## amorphous Ga-Zn mixed oxide with a molar Ga-to-Zn ratio of 5:1, O atom (bonded to 3 Ga and 1 Zn; 2.51 Å from the defect) at an O vacancy (charge 0; the missing O was bonded to 3 Ga and 1 Zn; nearest metals Ga at 1.6 Å, Ga at 1.8 Å, Ga at 2.1 Å, Zn at 2.7 Å and Ga at 3.5 Å)
DFT (r2SCAN) results
remark: such values missed their lab check; a learned potential made the glass
quadrupole coupling C_Q of ¹⁷O: 1.80 MHz
field-gradient asymmetry η: 0.49

## amorphous In-Ga mixed oxide with a molar In-to-Ga ratio of 1:2, O atom (bonded to 2 In and 1 Ga; 2.61 Å from the defect) at an O vacancy holding one H (charge +1; as H on metal; the missing O was bonded to 2 Ga; nearest metals Ga at 1.8 Å, Ga at 2.0 Å, Ga at 2.7 Å, In at 3.3 Å and In at 3.6 Å)
DFT (r2SCAN) results
remark: such values missed their lab check; a learned potential made the glass
quadrupole coupling C_Q of ¹⁷O: 5.64 MHz
field-gradient asymmetry η: 0.44

## amorphous In-Ga-Zn-O (In:Ga:Zn = 3:2:1), O atom (bonded to 1 In, 1 Ga and 1 Zn; to 1 In, 1 Ga and 2 Zn without the defect; 2.78 Å from the defect) at an O vacancy holding one H (charge -1; as H on metal; the missing O was bonded to 1 In, 2 Ga and 1 Zn; nearest metals Ga at 1.8 Å, Ga at 2.2 Å, In at 2.5 Å, Ga at 3.0 Å and Zn at 3.2 Å)
LAK on r2SCAN geometries results
remark: such values missed their lab check; a learned potential made the glass; it may ionize in a larger cell; metals trap two of the electrons, and in HSE06 such forms are almost never as stable as charge +1; includes a lasting rearrangement of the glass
quadrupole coupling C_Q of ¹⁷O: 3.90 MHz

## amorphous In-Ga mixed oxide with a molar In-to-Ga ratio of 2:1, O atom (bonded to 2 In and 1 Ga at 1.82 to 2.25 Å), undefected host, quenched structure no. 6
HSE06 on r2SCAN geometries results
remark: such values missed their lab check; a learned potential made the glass
quadrupole coupling C_Q of ¹⁷O: 5.50 MHz

## amorphous In-Ga mixed oxide with a molar In-to-Ga ratio of 1:1, O atom (bonded to 2 In and 1 Ga; 1.44 Å from the defect) at interstitial H (charge +1; as a hydroxyl; nearest metals Ga at 2.4 Å, Ga at 2.7 Å, In at 2.8 Å, In at 2.8 Å and In at 2.8 Å)
HSE06 on r2SCAN geometries results
remark: such values missed their lab check; a learned potential made the glass
quadrupole coupling C_Q of ¹⁷O: 2.65 MHz

## amorphous Ga-Zn mixed oxide with a molar Ga-to-Zn ratio of 1:2, O atom (bonded to 1 Ga and 2 Zn; 2.60 Å from the defect) at an O vacancy holding one H (charge -1; as H on metal; the missing O was bonded to 1 Ga and 3 Zn; nearest metals Zn at 1.8 Å, Zn at 1.9 Å, Ga at 2.3 Å, Zn at 2.4 Å and Zn at 3.3 Å)
DFT (r2SCAN) results
remark: such values missed their lab check; a learned potential made the glass; metals trap two of the electrons, and in HSE06 such forms are almost never as stable as charge +1; includes a lasting rearrangement of the glass
quadrupole coupling C_Q of ¹⁷O: 4.99 MHz
field-gradient asymmetry η: 0.28

## amorphous In-Zn oxide (In:Zn = 2:1), O atom (bonded to 3 In and 1 Zn at 1.98 to 2.52 Å), defect-free, quenched sample 8
DFT (r2SCAN) results
remark: such values missed their lab check; a learned potential made the glass
quadrupole coupling C_Q of ¹⁷O: -2.95 MHz
field-gradient asymmetry η: 0.25

## a-InGaZnO4 obtained at a quenching rate of 270 K ps⁻¹, O atom (bonded to 1 In, 1 Ga and 2 Zn; 2.81 Å from the defect) at two interstitial H from a split H2 (charge 0; as one H on metal and a hydroxyl; the metals nearest to either H are Zn at 1.7 Å, In at 2.1 Å, Zn at 2.5 Å, Zn at 2.5 Å and In at 2.7 Å)
LAK on r2SCAN geometries results
remark: such values missed their lab check; a learned potential made the glass
quadrupole coupling C_Q of ¹⁷O: 5.15 MHz

## amorphous Ga-Zn mixed oxide with a molar Ga-to-Zn ratio of 1:1, O atom (bonded to 2 Ga and 1 Zn at 1.82 to 2.18 Å), undefected host, quenched structure no. 3
HSE06 on r2SCAN geometries results
remark: such values missed their lab check; a learned potential made the glass
quadrupole coupling C_Q of ¹⁷O: 4.07 MHz

## amorphous In-Zn mixed oxide with a molar In-to-Zn ratio of 5:1, O atom (bonded to 4 In at 2.05 to 2.47 Å) (the higher in coupling of 2 such), undefected host, quenched structure no. 7
HSE06 on r2SCAN geometries results
remark: such values missed their lab check; a learned potential made the glass
quadrupole coupling C_Q of ¹⁷O: -3.50 MHz

## amorphous In-Ga-Zn oxide (In:Ga:Zn = 5:1:6), O atom (bonded to 2 In, 1 Ga and 1 Zn; 2.54 Å from the defect) at an O vacancy holding one H (charge +1; as H on metal; the missing O was bonded to 3 In and 1 Ga; nearest metals Ga at 1.7 Å, In at 2.4 Å, In at 2.4 Å, In at 2.8 Å and Zn at 3.5 Å)
DFT (r2SCAN) results
remark: such values missed their lab check; a learned potential made the glass
quadrupole coupling C_Q of ¹⁷O: 2.90 MHz
field-gradient asymmetry η: 0.30

## amorphous Ga2O3, O atom (bonded to 3 Ga; 3.65 Å from the defect) at an O vacancy holding two H (charge 0; as two H on metals; the missing O was bonded to 3 Ga; nearest metals Ga at 1.6 Å, Ga at 2.0 Å, Ga at 2.1 Å, Ga at 3.0 Å and Ga at 3.6 Å)
LAK on r2SCAN geometries results
remark: such values missed their lab check; a learned potential made the glass
quadrupole coupling C_Q of ¹⁷O: 4.97 MHz

## amorphous In-Ga-Zn-O (In:Ga:Zn = 1:4:1), O atom (bonded to 3 Ga; 2.80 Å from the defect) at an O vacancy (charge 0; the missing O was bonded to 1 In and 2 Ga; nearest metals Ga at 1.3 Å, In at 1.9 Å, Ga at 2.0 Å, Zn at 3.3 Å and Ga at 3.4 Å)
LAK on r2SCAN geometries results
remark: such values missed their lab check; a learned potential made the glass
quadrupole coupling C_Q of ¹⁷O: 4.65 MHz

## amorphous In-Zn mixed oxide with a molar In-to-Zn ratio of 1:3, O atom (bonded to 2 In and 2 Zn; 3.23 Å from the defect) at an O vacancy holding one H (charge -1; as H on metal; the missing O was bonded to 1 In and 3 Zn; nearest metals Zn at 1.9 Å, Zn at 2.1 Å, Zn at 2.1 Å, In at 2.2 Å and Zn at 3.1 Å)
DFT (r2SCAN) results
remark: such values missed their lab check; a learned potential made the glass; it may ionize in a larger cell; metals trap two of the electrons, and in HSE06 such forms are almost never as stable as charge +1
quadrupole coupling C_Q of ¹⁷O: -1.76 MHz
field-gradient asymmetry η: 0.16

## amorphous In-Zn mixed oxide with a molar In-to-Zn ratio of 1:5, O atom (bonded to 1 In and 3 Zn; 2.59 Å from the defect) at interstitial H (charge -1; as H on metal; nearest metals In at 1.8 Å, Zn at 1.8 Å, Zn at 2.8 Å, Zn at 2.9 Å and Zn at 3.0 Å)
LAK on r2SCAN geometries results
remark: such values missed their lab check; a learned potential made the glass; usually not the lowest form at this charge
quadrupole coupling C_Q of ¹⁷O: -1.92 MHz

## amorphous In-Ga-Zn oxide (In:Ga:Zn = 5:1:3), O atom (of a hydroxyl; neighbours In at 2.24 Å (which has 5 O), In at 2.25 Å (6 O), In at 2.26 Å (5 O); H at 1.023 Å; 1.02 Å from the defect) at an O vacancy holding two H (charge +2; as one H on metal and a hydroxyl; the missing O was bonded to 2 In and 2 Zn; nearest metals In at 1.9 Å, Zn at 2.1 Å, Zn at 2.2 Å, In at 2.6 Å and Zn at 3.7 Å)
LAK on r2SCAN geometries results
remark: such values missed their lab check; a learned potential made the glass
quadrupole coupling C_Q of ¹⁷O: -3.53 MHz
field-gradient asymmetry η: 0.66

## amorphous In-Ga-Zn oxide (In:Ga:Zn = 1:1:4), O atom (bonded to 1 In and 2 Zn at 1.92 to 2.05 Å), defect-free, quenched sample 6
HSE06 on r2SCAN geometries results
remark: such values missed their lab check; a learned potential made the glass; the sign means little, as η is near 1
quadrupole coupling C_Q of ¹⁷O: -5.03 MHz

## amorphous Ga-Zn mixed oxide with a molar Ga-to-Zn ratio of 2:1, O atom (bonded to 2 Ga and 1 Zn; 2.81 Å from the defect) at interstitial H (charge -1; as H on metal; nearest metals Ga at 1.7 Å, Ga at 1.8 Å, Zn at 2.7 Å, Zn at 3.0 Å and Ga at 3.1 Å)
HSE06 on r2SCAN geometries results
remark: such values missed their lab check; a learned potential made the glass; usually not the lowest form at this charge
quadrupole coupling C_Q of ¹⁷O: 5.42 MHz

## amorphous In-Zn oxide (In:Zn = 1:2), O atom (of a hydroxyl; neighbours Zn at 1.93 Å (which has 4 O), In at 2.27 Å (7 O), Zn at 2.36 Å (5 O); H at 0.986 Å; 0.99 Å from the defect) at interstitial H (charge -1; as a hydroxyl; nearest metals Zn at 2.2 Å, Zn at 2.4 Å, Zn at 2.5 Å, In at 2.7 Å and In at 2.7 Å)
LAK on r2SCAN geometries results
remark: such values missed their lab check; a learned potential made the glass; metals trap two of the electrons, and in HSE06 such forms are almost never as stable as charge +1; includes a lasting rearrangement of the glass
quadrupole coupling C_Q of ¹⁷O: -4.91 MHz
field-gradient asymmetry η: 0.52

## amorphous In-Ga-Zn-O (In:Ga:Zn = 1:2:1), O atom (bonded to 4 In and 1 Ga at 2.10 to 2.61 Å), undefected host, quenched structure no. 7
DFT (r2SCAN) results
remark: such values missed their lab check; a learned potential made the glass
quadrupole coupling C_Q of ¹⁷O: 1.94 MHz
field-gradient asymmetry η: 0.32

## amorphous In-Ga-Zn-O (In:Ga:Zn = 4:1:1), O atom (bonded to 4 In at 2.13 to 2.40 Å), undefected host, quenched structure no. 6
HSE06 on r2SCAN geometries results
remark: such values missed their lab check; a learned potential made the glass
quadrupole coupling C_Q of ¹⁷O: -1.82 MHz

## amorphous In-Ga-Zn-O (In:Ga:Zn = 1:3:6), O atom (bonded to 1 Ga and 2 Zn at 1.84 to 1.97 Å), undefected host, quenched structure no. 6
DFT (r2SCAN) results
remark: such values missed their lab check; a learned potential made the glass
quadrupole coupling C_Q of ¹⁷O: 5.19 MHz
field-gradient asymmetry η: 0.21

## amorphous In-Ga-Zn-O (In:Ga:Zn = 2:3:1), O atom (bonded to 1 In, 1 Ga and 2 Zn at 1.87 to 2.19 Å), undefected host, quenched structure no. 3
DFT (r2SCAN) results
remark: such values missed their lab check; a learned potential made the glass
quadrupole coupling C_Q of ¹⁷O: 2.43 MHz
field-gradient asymmetry η: 0.43

## amorphous In-Zn mixed oxide with a molar In-to-Zn ratio of 1:1, O atom (bonded to 2 In and 2 Zn at 2.00 to 2.16 Å), undefected host, quenched structure no. 5
DFT (r2SCAN) results
remark: such values missed their lab check; a learned potential made the glass
quadrupole coupling C_Q of ¹⁷O: 2.95 MHz
field-gradient asymmetry η: 0.32

## amorphous In-Ga oxide (In:Ga = 1:5), O atom (bonded to 1 In and 2 Ga; 3.60 Å from the defect) at an O vacancy (charge +2; the missing O was bonded to 3 Ga; nearest metals Ga at 1.8 Å, Ga at 2.0 Å, Ga at 2.3 Å, Ga at 2.5 Å and Ga at 3.2 Å)
LAK on r2SCAN geometries results
remark: such values missed their lab check; a learned potential made the glass; includes a lasting rearrangement of the glass
quadrupole coupling C_Q of ¹⁷O: 5.86 MHz

## amorphous In-Ga-Zn oxide (In:Ga:Zn = 3:1:1), O atom (bonded to 2 In and 1 Ga; to 3 In and 1 Ga without the defect; 3.16 Å from the defect) at an O vacancy (charge +2; the missing O was bonded to 4 In; nearest metals In at 2.2 Å, In at 2.5 Å, In at 2.6 Å, In at 2.7 Å and In at 3.1 Å)
HSE06 on r2SCAN geometries results
remark: such values missed their lab check; a learned potential made the glass
quadrupole coupling C_Q of ¹⁷O: 5.11 MHz

## amorphous Ga-Zn oxide (Ga:Zn = 1:5), O atom (bonded to 1 Ga and 3 Zn at 1.87 to 2.12 Å), defect-free, quenched sample 4
DFT (r2SCAN) results
remark: such values missed their lab check; a learned potential made the glass
quadrupole coupling C_Q of ¹⁷O: -3.02 MHz
field-gradient asymmetry η: 0.21